Task: estimate the DFT (r2SCAN) result for Pd.
Answer: spin moment of Pd 0.48 μB